First-principles data

Calculations on Zn substituting for Ga in ScGaAl (P-6m2) (1 in 12) with DFT-HSE06 yield a substitution energy E$_{sub}$ of 0.14 eV. With HISS, we obtain for a Cd dopant on a Ga site (site 2 of 3) in Mg$_2$NiGa$_8$ (Cmmm, no. 65) (1 in 24) a density of states within about 0.4 eV of the Fermi energy of 0.287 states/eV per atom. Calculations on Pt$_3$Pd$_2$Cu (P$\bar{3}$m1, no. 164) with MACE-MPA-0 (machine-learned potential) yield a min. optical phonon freq. at Γ (imag. as negative) of 38.30 cm⁻¹. With DFT-r2SCAN, we obtain for the (110) surface of FeCoGaSi (F$\bar{4}$3m, no. 216) (7.9 Å film) (remark: doubtful: the cells may be in different spin or electronic states, so their differences needn't come from the stated change) a work function Φ of 4.92 eV. With HISS, we obtain for the (11$\bar{2}$0) surface of Hf$_3$O (P6$_3$22, no. 182) (5.5 Å film) (remark: doubtful: it includes the strain energy of another functional's geometry) a surface energy of 2.64 J/m². With DFT-PBEsol, we obtain for a Rh dopant on a Ta site (site 1 of 2) in triclinic bismuth tantalate (1 in 4) a substitution energy E$_{sub}$ of 8.65 eV. Calculations on the (010) surface of Cd$_3$HgS$_3$Se (Cm, no. 8) (8.4 Å film) with DFT (LDA) yield an EA of 4.40 eV. Calculations on the (100) surface of Sc$_5$GeS$_4$ (I4/m, no. 87) (8.2 Å film) with r²SCAN+D3(BJ)-ATM yield a work function Φ of 3.03 eV. Measurements on Ta (Im-3m) find a mean surface energy of 2.5 J/m² (at the melting point). With r²SCAN+D3(BJ)+SOC, we obtain for the (0001) surface of tantalum metal (P6$_3$/mmc, no. 194) (5.0 Å film) a surface energy of 4.03 J/m². Calculations on Hg substituting for Ga (site 3 of 4) in Ga4Al3N5P2 (Cm) (1 in 8) with optB86b-vdW (remark: doubtful) yield a total magnetic moment per cell of 0.001 μ_B and a largest atomic spin magnetic moment of 0.000 μ_B. With DFT-r2SCAN, we obtain for a neutral Pd vacancy defect (site 3 of 4) in BaPd$_8$P$_2$ (C2/m, no. 12) (33-atom cell) a density of states within about 0.4 eV of the Fermi energy of 0.404 states/eV per atom. With DFT (LDA), we obtain for the (110) surface of Pt$_5$Al (P4/mmm, no. 123) (3.9 Å film) (remark: doubtful: it includes the strain energy of another functional's geometry) a surface energy of 2.26 J/m². With DFT-PBEsol, we obtain for the (100) surface of MoCr4 (I4/m) (16.1 Å film) a work function Φ of 4.46 eV. With DFT-HSE06, we obtain for the (100) surface of Na$_2$HgSnSe$_4$ (I$\bar{4}$, no. 82) (13.5 Å film) an IP of 6.17 eV. With HISS, we obtain for a (10-10) film of Sc$_2$InN (about 14 Å thick (on the ordered crystal's own axes), with Ga for the outermost In) a work function Φ of 3.34 eV. Calculations on an In dopant on an Al site (next to 12 Ti) in Ti$_8$Al$_3$ (C2/m, no. 12) (1 in 9) with DFT-r2SCAN yield an a-axis lattice constant of 9.428 angstrom, a b of 3.922 angstrom, a lattice constant c of 10.26 angstrom, an average of the 12 shortest interatomic distances from the doping site of 2.931 angstrom and a relative change in volume per atom of 1.012 %. Calculations on the (10-10) surface of Cs4RbCuSb2 (R-3m) (9.1 Å film) with DFT-r2SCAN yield an EA of 1.35 eV. Calculations on a neutral In vacancy defect (site 3 of 3) in Ag$_2$In (P$\bar{6}$m2, no. 187) (48-atom cell, Ag-rich) with DFT-r2SCAN yield a defect formation energy of 0.42 eV. With HSEsol, we obtain for Ni$_3$Pt$_5$Pd$_6$Al$_2$ (C2, no. 5) (remark: doubtful: it includes the strain energy of another functional's geometry) a ΔH$_{mix}$ relative to Pt$_4$Pd$_3$Al (I4/mmm) and Ni$_4$Pd$_3$Al (I4/mmm) of -74.21 meV atom⁻¹. Calculations on K substituting for Cs in Cs2NbClI5 (I4mm) (25% K) with DFT (LDA) yield a density of states within about 0.4 eV of the Fermi energy of 0.782 states/eV per atom. With DFT-PBEsol, we obtain for the (010) surface of Ba2SiO4 (P21/m) (8.5 Å film) a computed lowest direct band-gap energy E$_{dir}$ of 3.555 eV. With DFT-PBEsol, we obtain for the (010) surface of ZrGe (Cmcm) (20.1 Å film) a work function Φ of 3.46 eV. With HSEsol, we obtain for an Al dopant on a Pt site in YPt$_2$Ge (P6$_3$/mmc, no. 194) (1 in 16) a density of states within about 0.4 eV of the Fermi energy of 0.278 states/eV per atom. With DFT-HSE06, we obtain for the (010) surface of K$_2$PbSeTe (P2$_1$/m, no. 11) (6.8 Å film) a computed energy gap of 2.47 eV.